Calculated properties

1. SiO2 glass with six Si atoms per OH group (represented by Si36O75H6), reaction Si-O + CH3OH → Si-OCH3 + H-O of one molecule with one Si-O bond, at one Si–O–Si linkage of 141°, 1.61 Å breaking bond selected for a low-energy final state, target Si bonded to 4 O, leaving O to 2 Si: PBE0-D3(BJ) on r²SCAN+rVV10 geometries (remark: the glass is a bond-switching model) calculated gap of the cell at Γ (before the molecule comes) 8.18 eV, calculated gap of the cell at Γ (with the molecule beside it, before it reacts) 7.81 eV, calculated gap of the cell at Γ (at the transition state) 7.94 eV, calculated gap of the cell at Γ (in the product) 7.54 eV